Computed values

rev-vdW-DF2 gives AlH₂(Me-amd) adsorbed on Al/Co-terminated CoAl(110) (Me-amd: N,N'-dimethylacetamidinate) a ΔZPVE on adsorption of 0.01 eV, a net QTAIM charge on the adsorbate of 0.48 e, a ΔΦ_ads at an area of 0.91 nm² per adsorbate of -1.75 eV and a wavenumber of the stiffest harmonic adsorbate mode of 3057 cm^-1.
rev-vdW-DF2 predicts that CpH adsorbed on Ni-terminated δ-Ni2Si(100) (axes b < a < c) has a ΔZPVE on adsorption of 0.04 eV, a net QTAIM charge on the adsorbate of -0.18 e, a ΔΦ_ads at an area of 1.05 nm² per adsorbate of -0.68 eV and a wavenumber of the stiffest harmonic adsorbate mode of 3100 cm^-1.